binary-encounter-Bethe (BEB) theory on G0W0 levels//ωB97X-D3(BJ) run on gaseous Ga(OMe)3, name: trimethoxogallium (remark: not checked against measurements) finished: total EI cross section (12 eV) = 0.432 Å², total EI cross section (15 eV) = 1.79 Å², total EI cross section (20 eV) = 5.26 Å², total EI cross section (30 eV) = 10.6 Å², total EI cross section (50 eV) = 15.6 Å², total EI cross section (70 eV) = 17.0 Å²
binary-encounter-Bethe (BEB) theory on G0W0 levels//ωB97X-D3(BJ) run on gaseous BCl3(NH3), name: amminetrichloroboron (remark: not checked against measurements) finished: total EI cross section (12 eV) = 0.416 Å², total EI cross section (15 eV) = 2.55 Å², total EI cross section (20 eV) = 6.13 Å², total EI cross section (30 eV) = 11.1 Å², total EI cross section (50 eV) = 15.0 Å², total EI cross section (70 eV) = 15.6 Å²
binary-encounter-Bethe (BEB) theory on G0W0 levels//ωB97X-D3(BJ) run on gaseous IrO2, name: iridium dioxide (remark: not checked against measurements) finished: total EI cross section (12 eV) = 0.121 Å², total EI cross section (15 eV) = 0.986 Å², total EI cross section (20 eV) = 2.80 Å², total EI cross section (30 eV) = 5.36 Å², total EI cross section (50 eV) = 7.65 Å², total EI cross section (70 eV) = 8.34 Å²
binary-encounter-Bethe (BEB) theory on Hartree-Fock orbitals with an ωB97M-V threshold run on gaseous CoOF, name: fluorooxocobalt (remark: not checked against measurements; its ionization threshold is unsure) finished: total EI cross section (12 eV) = 0.00661 Å²
binary-encounter-Bethe (BEB) theory on G0W0 levels//ωB97X-D3(BJ) run on gaseous CFBr, name: bromofluoromethylene (remark: not checked against measurements) finished: total EI cross section (12 eV) = 0.155 Å², total EI cross section (15 eV) = 1.06 Å², total EI cross section (20 eV) = 2.45 Å², total EI cross section (30 eV) = 4.58 Å², total EI cross section (50 eV) = 6.39 Å², total EI cross section (70 eV) = 6.83 Å²
binary-encounter-Bethe (BEB) theory on G0W0 levels//ωB97X-D3(BJ) run on gaseous GaH2(OEt), name: ethoxodihydridogallium (remark: not checked against measurements) finished: total EI cross section (12 eV) = 0.298 Å², total EI cross section (15 eV) = 1.39 Å², total EI cross section (20 eV) = 3.90 Å², total EI cross section (30 eV) = 7.53 Å², total EI cross section (50 eV) = 10.7 Å², total EI cross section (70 eV) = 11.5 Å²
binary-encounter-Bethe (BEB) theory on G0W0 levels//ωB97X-D3(BJ) run on gaseous PCl2(OiPr), name: dichloro(isopropoxy)phosphine (remark: not checked against measurements) finished: total EI cross section (12 eV) = 0.373 Å², total EI cross section (15 eV) = 2.38 Å², total EI cross section (20 eV) = 6.92 Å², total EI cross section (30 eV) = 13.5 Å², total EI cross section (50 eV) = 18.9 Å², total EI cross section (70 eV) = 20.0 Å²
binary-encounter-Bethe (BEB) theory on G0W0 levels//ωB97X-D3(BJ) run on gaseous WF5(NEtMe), name: (ethylmethylamido)pentafluorotungsten (remark: not checked against measurements) finished: total EI cross section (12 eV) = 0.143 Å², total EI cross section (15 eV) = 0.753 Å², total EI cross section (20 eV) = 4.25 Å², total EI cross section (30 eV) = 10.7 Å², total EI cross section (50 eV) = 17.1 Å², total EI cross section (70 eV) = 19.4 Å²
binary-encounter-Bethe (BEB) theory on G0W0 levels//ωB97X-D3(BJ) run on gaseous AlMe2(O2CH), name: (formato)dimethylaluminium (remark: not checked against measurements) finished: total EI cross section (12 eV) = 0.281 Å², total EI cross section (15 eV) = 1.55 Å², total EI cross section (20 eV) = 4.65 Å², total EI cross section (30 eV) = 9.30 Å², total EI cross section (50 eV) = 13.2 Å², total EI cross section (70 eV) = 14.1 Å²
binary-encounter-Bethe (BEB) theory on G0W0 levels//ωB97X-D3(BJ) run on gaseous Zr(OH)4, name: tetrahydroxozirconium (remark: not checked against measurements) finished: total EI cross section (12 eV) = 0.198 Å², total EI cross section (15 eV) = 1.68 Å², total EI cross section (20 eV) = 4.31 Å², total EI cross section (30 eV) = 8.03 Å², total EI cross section (50 eV) = 11.6 Å², total EI cross section (70 eV) = 12.8 Å²
binary-encounter-Bethe (BEB) theory on G0W0 levels//ωB97X-D3(BJ) run on gaseous WCl6, name: tungsten hexachloride (remark: not checked against measurements) finished: total EI cross section (12 eV) = 0.302 Å², total EI cross section (15 eV) = 3.48 Å², total EI cross section (20 eV) = 9.94 Å², total EI cross section (30 eV) = 18.2 Å², total EI cross section (50 eV) = 24.4 Å², total EI cross section (70 eV) = 25.3 Å²
binary-encounter-Bethe (BEB) theory on G0W0 levels//ωB97X-D3(BJ) run on gaseous MoF5(NHtBu), name: (tert-butylamido)pentafluoromolybdenum (remark: not checked against measurements) finished: total EI cross section (12 eV) = 0.0856 Å², total EI cross section (15 eV) = 0.951 Å², total EI cross section (20 eV) = 5.16 Å², total EI cross section (30 eV) = 12.5 Å², total EI cross section (50 eV) = 19.7 Å², total EI cross section (70 eV) = 22.2 Å²
binary-encounter-Bethe (BEB) theory on G0W0 levels//ωB97X-D3(BJ) run on gaseous Sc(OAc)3, name: tris(acetato)scandium (remark: not checked against measurements) finished: total EI cross section (12 eV) = 0.240 Å², total EI cross section (15 eV) = 2.07 Å², total EI cross section (20 eV) = 7.13 Å², total EI cross section (30 eV) = 15.4 Å², total EI cross section (50 eV) = 23.3 Å², total EI cross section (70 eV) = 25.9 Å²
binary-encounter-Bethe (BEB) theory on Hartree-Fock orbitals with an ωB97M-V threshold run on gaseous BN, name: boron mononitride (remark: not checked against measurements) finished: total EI cross section (12 eV) = 0.0349 Å²
binary-encounter-Bethe (BEB) theory on G0W0 levels//ωB97X-D3(BJ) run on gaseous ReO2F, name: fluorodioxorhenium (remark: not checked against measurements) finished: total EI cross section (12 eV) = 0.227 Å², total EI cross section (15 eV) = 0.742 Å², total EI cross section (20 eV) = 2.38 Å², total EI cross section (30 eV) = 5.00 Å², total EI cross section (50 eV) = 7.50 Å², total EI cross section (70 eV) = 8.38 Å²
binary-encounter-Bethe (BEB) theory on G0W0 levels//ωB97X-D3(BJ) run on gaseous MnBr3, name: manganese tribromide (remark: not checked against measurements) finished: total EI cross section (12 eV) = 0.654 Å², total EI cross section (15 eV) = 3.40 Å², total EI cross section (20 eV) = 7.39 Å², total EI cross section (30 eV) = 12.1 Å², total EI cross section (50 eV) = 15.5 Å², total EI cross section (70 eV) = 15.8 Å²
binary-encounter-Bethe (BEB) theory on G0W0 levels//ωB97X-D3(BJ) run on gaseous WO2H(OiPr), name: hydrido(isopropoxo)dioxotungsten (remark: not checked against measurements) finished: total EI cross section (12 eV) = 0.0974 Å², total EI cross section (15 eV) = 1.44 Å², total EI cross section (20 eV) = 5.24 Å², total EI cross section (30 eV) = 10.9 Å², total EI cross section (50 eV) = 16.0 Å², total EI cross section (70 eV) = 17.5 Å²
binary-encounter-Bethe (BEB) theory on G0W0 levels//ωB97X-D3(BJ) run on gaseous SiMe(OH)3, name: trihydroxy(methyl)silane (remark: not checked against measurements) finished: total EI cross section (12 eV) = 0.0313 Å², total EI cross section (15 eV) = 0.834 Å², total EI cross section (20 eV) = 3.20 Å², total EI cross section (30 eV) = 6.97 Å², total EI cross section (50 eV) = 10.5 Å², total EI cross section (70 eV) = 11.5 Å²
binary-encounter-Bethe (BEB) theory on G0W0 levels//ωB97X-D3(BJ) run on gaseous GeH3(OSiMe3), name: (trimethylsiloxy)germane (remark: not checked against measurements) finished: total EI cross section (12 eV) = 0.367 Å², total EI cross section (15 eV) = 2.25 Å², total EI cross section (20 eV) = 6.84 Å², total EI cross section (30 eV) = 13.2 Å², total EI cross section (50 eV) = 18.1 Å², total EI cross section (70 eV) = 19.0 Å²
binary-encounter-Bethe (BEB) theory on G0W0 levels//ωB97X-D3(BJ) run on gaseous VOCl2, name: dichlorooxovanadium (remark: not checked against measurements) finished: total EI cross section (12 eV) = 0.0319 Å², total EI cross section (15 eV) = 1.23 Å², total EI cross section (20 eV) = 3.93 Å², total EI cross section (30 eV) = 7.49 Å², total EI cross section (50 eV) = 10.5 Å², total EI cross section (70 eV) = 11.2 Å²
binary-encounter-Bethe (BEB) theory on G0W0 levels//ωB97X-D3(BJ) run on gaseous IrF3(OH), name: trifluoro(hydroxo)iridium (remark: not checked against measurements) finished: total EI cross section (12 eV) = 0.0158 Å², total EI cross section (15 eV) = 0.448 Å², total EI cross section (20 eV) = 2.21 Å², total EI cross section (30 eV) = 5.49 Å², total EI cross section (50 eV) = 8.79 Å², total EI cross section (70 eV) = 10.1 Å²
binary-encounter-Bethe (BEB) theory on G0W0 levels//ωB97X-D3(BJ) run on gaseous PtCl4, name: platinum tetrachloride (remark: not checked against measurements) finished: total EI cross section (12 eV) = 0.311 Å², total EI cross section (15 eV) = 2.78 Å², total EI cross section (20 eV) = 7.55 Å², total EI cross section (30 eV) = 13.8 Å², total EI cross section (50 eV) = 18.6 Å², total EI cross section (70 eV) = 19.5 Å²
binary-encounter-Bethe (BEB) theory on G0W0 levels//ωB97X-D3(BJ) run on gaseous Sb(CF3)Cl2, name: dichloro(trifluoromethyl)antimony (remark: not checked against measurements) finished: total EI cross section (12 eV) = 0.161 Å², total EI cross section (15 eV) = 1.61 Å², total EI cross section (20 eV) = 4.70 Å², total EI cross section (30 eV) = 9.62 Å², total EI cross section (50 eV) = 14.0 Å², total EI cross section (70 eV) = 15.2 Å²
binary-encounter-Bethe (BEB) theory on G0W0 levels//ωB97X-D3(BJ) run on gaseous Si(OMe)3(O2CH), name: (formato)trimethoxysilane (remark: not checked against measurements) finished: total EI cross section (12 eV) = 0.183 Å², total EI cross section (15 eV) = 1.71 Å², total EI cross section (20 eV) = 5.77 Å², total EI cross section (30 eV) = 12.7 Å², total EI cross section (50 eV) = 19.2 Å², total EI cross section (70 eV) = 21.2 Å²
binary-encounter-Bethe (BEB) theory on G0W0 levels//ωB97X-D3(BJ) run on gaseous GeMeBr3, name: tribromo(methyl)germane (remark: not checked against measurements) finished: total EI cross section (12 eV) = 0.822 Å², total EI cross section (15 eV) = 3.79 Å², total EI cross section (20 eV) = 8.67 Å², total EI cross section (30 eV) = 14.7 Å², total EI cross section (50 eV) = 18.7 Å², total EI cross section (70 eV) = 18.9 Å²
binary-encounter-Bethe (BEB) theory on G0W0 levels//ωB97X-D3(BJ) run on gaseous GaMeCl2, name: dichloro(methyl)gallium (remark: not checked against measurements) finished: total EI cross section (12 eV) = 0.129 Å², total EI cross section (15 eV) = 1.65 Å², total EI cross section (20 eV) = 4.77 Å², total EI cross section (30 eV) = 8.80 Å², total EI cross section (50 eV) = 11.9 Å², total EI cross section (70 eV) = 12.5 Å²
binary-encounter-Bethe (BEB) theory on G0W0 levels//ωB97X-D3(BJ) run on gaseous ReO3Br, name: bromotrioxorhenium (remark: not checked against measurements) finished: total EI cross section (12 eV) = 0.00130 Å², total EI cross section (15 eV) = 1.01 Å², total EI cross section (20 eV) = 3.65 Å², total EI cross section (30 eV) = 7.49 Å², total EI cross section (50 eV) = 11.0 Å², total EI cross section (70 eV) = 12.1 Å²
binary-encounter-Bethe (BEB) theory on Hartree-Fock orbitals with an ωB97M-V threshold run on gaseous MoF2Cl3, name: trichlorodifluoromolybdenum (remark: not checked against measurements; its ionization threshold is unsure) finished: total EI cross section (12 eV) = 0.119 Å², total EI cross section (15 eV) = 1.03 Å²
binary-encounter-Bethe (BEB) theory on G0W0 levels//ωB97X-D3(BJ) run on gaseous SbO2, name: antimony dioxide (remark: not checked against measurements) finished: total EI cross section (12 eV) = 0.194 Å², total EI cross section (15 eV) = 1.07 Å², total EI cross section (20 eV) = 2.68 Å², total EI cross section (30 eV) = 4.89 Å², total EI cross section (50 eV) = 6.81 Å², total EI cross section (70 eV) = 7.31 Å²
binary-encounter-Bethe (BEB) theory on G0W0 levels//ωB97X-D3(BJ) run on gaseous In(SiCl3)Cl2, name: dichloro(trichlorosilyl)indium (remark: not checked against measurements) finished: total EI cross section (12 eV) = 0.264 Å², total EI cross section (15 eV) = 3.05 Å², total EI cross section (20 eV) = 8.73 Å², total EI cross section (30 eV) = 16.1 Å², total EI cross section (50 eV) = 22.1 Å², total EI cross section (70 eV) = 23.1 Å²